{"compound": "TiHfSi4", "space_group": "F222", "system": "V_Si (q = 0) defect (14-fold site), 36-atom host supercell", "method": "DFT-PBEsol", "electronic density of states near the Fermi level (within about 0.4 eV) [states/eV per atom]": 0.424}
{"compound": "RhAsTe", "space_group": "Pca21", "system": "(100) surface, 9.2 Å film", "method": "DFT-HSE06", "calculated lowest direct band-gap energy E_dir [eV]": 0.649}